{"compound": "amorphous Ga2O3", "system": "O atom (of a hydroxyl; neighbours Ga at 1.96 Å (which has 4 O), Ga at 2.15 Å (6 O), Ga at 2.25 Å (5 O); H at 0.979 Å; 0.98 Å from the defect) at interstitial H (charge +1; as a hydroxyl; nearest metals Ga at 2.5 Å, Ga at 2.7 Å, Ga at 2.8 Å, Ga at 2.8 Å and Ga at 2.8 Å)", "method": "r²SCAN with half a core hole", "remark": "such values missed their lab check; a learned potential made the glass", "O K-edge NEXAFS onset shift referenced to the same atom without the defect [eV]": 1.95, "defect-induced shift of the same atom's O K-edge absorption centroid [eV]": 1.17}
{"compound": "amorphous InGaZnO4", "system": "O atom (neighbours Ga at 2.05 Å (which has 6 O), In at 2.11 Å (6 O), In at 2.15 Å (3 O), In at 2.25 Å (5 O); 2.14 Å from the defect) at an O vacancy (charge 0; the missing O was bonded to 3 In and 1 Ga; nearest metals In at 1.7 Å, In at 2.2 Å, Ga at 2.2 Å, In at 2.3 Å and Ga at 3.5 Å)", "method": "LAK with a full core hole on r²SCAN geometries", "remark": "such values missed their lab check; a learned potential made the glass; it may ionize in a larger cell", "O K-edge NEXAFS onset shift referenced to the same atom without the defect [eV]": -0.12, "defect-induced shift of the same atom's O K-edge absorption centroid [eV]": -0.21}
{"compound": "amorphous ternary oxide containing indium and gallium in a mole ratio of 1 to 1", "system": "O atom (neighbours Ga at 1.81 Å (which has 4 O), Ga at 1.83 Å (4 O), In at 2.19 Å (6 O); 1.63 Å from the defect) at an O vacancy (charge +2; the missing O was bonded to 1 In and 3 Ga; nearest metals In at 2.0 Å, Ga at 2.3 Å, Ga at 2.5 Å, Ga at 2.6 Å and Ga at 2.9 Å)", "method": "LAK with a full core hole on r²SCAN geometries", "remark": "such values missed their lab check; a learned potential made the glass", "O K-edge NEXAFS onset shift referenced to the same atom without the defect [eV]": 0.04, "defect-induced shift of the same atom's O K-edge absorption centroid [eV]": 0.59}
{"compound": "a-In–Ga–Zn–O with cation ratio In:Ga:Zn = 1:1:2", "system": "O atom (of a hydroxyl; neighbours Ga at 1.97 Å (which has 5 O), Zn at 2.10 Å (4 O), Zn at 2.21 Å (4 O); H at 0.971 Å; 0.97 Å from the defect) at interstitial H (charge +1; as a hydroxyl; nearest metals Ga at 2.3 Å, Zn at 2.4 Å, Zn at 2.5 Å, Zn at 2.6 Å and In at 3.1 Å)", "method": "r²SCAN with half a core hole", "remark": "such values missed their lab check; a learned potential made the glass", "O K-edge NEXAFS onset shift referenced to the same atom without the defect [eV]": 1.94, "defect-induced shift of the same atom's O K-edge absorption centroid [eV]": 0.86}